Computed values

With r2SCAN+rVV10, we obtain for the reaction [C3H8Si]H* + RuO4 → [C3H8Si]ORuO2(OH)* at a full inhibitor layer of (dimethylamino)trimethylsilane (bound by SiMe3(NMe2) + H* → SiC3H9* + C2H7N; 2.8 per nm²), less one molecule per cell, on amorphous SiO2 with 4.1 OH per nm² (1.45 nm² cell) (remark: one patch of a glass that a learned potential made; the slab has a lower form) a dTS(H–O), reacting atoms of 1.18 Å, a dTS(C–O), reacting atoms of 2.26 Å and a dTS(C–H), reacting atoms of 1.39 Å.